Computed values

[r²SCAN on HSE06 geometries] wurtzite AlN in P63mc, Ti on Al's site next to Zr on Al's site, charge 0, spin 1, about Cs symmetry, nucleus: Al with 4 N at 1.86 to 1.89 Å, 5.46 Å from the atom with the most spin, mean of 2 alike (remark: the ground state is unsure): e²qQ/h of ²⁷Al = -1.99 MHz, spin density integrated over the atom's Voronoi cell = 0.005 electrons